formula; space group; system; functional; remark; result; lab value
face-centered tetragonal In; -; (100) face, film 10.1 angstroms in thickness; r2SCAN; -; electron work function 3.88 eV; In (tetragonal, I4/mmm): work function 4.12 eV
NiPtSi2Ti2; Pmc21; neutral titanium vacancy defect (next to 4 Ni, 2 Pt, 5 Si and 4 Ti), 24-atom supercell, elemental reference states; r2SCAN; doubtful: it includes the strain energy of another functional's geometry; ΔEf 3.42 eV; -
matlockite-type BrFSr; -; (100) face, film 8.3 angstroms in thickness; PBEsol; -; ionization energy 6.00 eV; -
AuCuSn2; P-6m2; -; PBE; -; "cell length a 4.310 Å; c 10.70 Å; ρ 9.609 g/cm3; average nearest-neighbor distance ⟨dNN⟩ 2.683 Å; minimum atomic pair distance r_min 2.471 Å"; -
Cl3CoNa; Cmcm; -; PBEsol; -; largest local magnetic moment (spin contribution) 2.465 μB; -
Ga3PSb2; P3m1; neutral interstitial gallium, 24-atom supercell, elemental reference states; LDA; doubtful: it includes the strain energy of another functional's geometry; ΔEf 1.59 eV; -
TaNbCo6; P-6m2; neutral Co vacancy (site 2 of 2), 24-atom cell; r²SCAN+rVV10; -; D(E) averaged from about 0.4 eV below to about 0.4 eV above EF 0.949 states/eV per atom; -
HfVNiSi2; I-4m2; (100) surface, 7.5 Å film; PBE; -; D(E) averaged from about 0.2 eV below to about 0.2 eV above EF 0.918 states/eV per atom; -
Au5Ga; R32; neutral gallium vacancy defect, 24-atom supercell, Ga-rich conditions; SevenNet-0 (machine-learned potential); doubtful: it relaxed to a cell whose proportions differ from the given one's by over 8%; ΔEf 0.65 eV; -
Bi2GeTe4; R-3m; nanosheet, layer number N = 1; rev-vdW-DF2; -; EA 4.38 eV; -
tetragonal chalcocite (Cu2S); -; (001) face, film 10.4 angstroms in thickness; PBEsol; -; ionization energy 4.62 eV; -
CoPt; C2/m; -; MEAM (force field); -; K0 229 GPa; -